Simulation summary

We ran r2SCAN on HfCr2TiN2 [Pm, no. 6] (remark: doubtful) and found that its ΔE_f is -0.87 eV/atom. We ran PBEsol on Fe3Pt2Co3 [P-4m2, no. 115] and found that its theoretical band gap is 0.00 eV.